gas-phase dissociative ionization e⁻ + Cr(CO)4(NCMe) → Cr(CO)3(NCMe)⁺ (rearranged) + CO + 2 e⁻, NCMe: acetonitrile / PBE0-D3(BJ)//ωB97X-D3(BJ) (remark: not checked against measurements; a ground state's spin is unsure) / thermochemical threshold Eth(0 K) 7.49 eV
bare MgO(100), surface Mg atom (bonded to 5 O, and to F of the adsorbate; 0.1 Å above the adsorbate-free surface's top heavy atom; one of 2 alike) beside intact adsorbed ClF3, coverage 0.71 per nm² / r2SCAN on r2SCAN+rVV10 geometries (remark: at best metastable, as a reacted form is lower) / ground-state q_Bader(Mg) 1.68 e / Bader charge on Mg in the core-hole state, including the charge of the hole 2.30 e